First-principles data

At the r2SCAN+rVV10 level, triclinic C5H6N3Br (P-1) shows an average QTAIM charge of C of 0.63 e, an average QTAIM charge of H of 0.14 e, an average QTAIM charge of N of -1.29 e and an average QTAIM charge of Br of -0.09 e.
According to r²SCAN, BaRhGa3 (Imma) has a formation enthalpy of -0.62 eV/atom.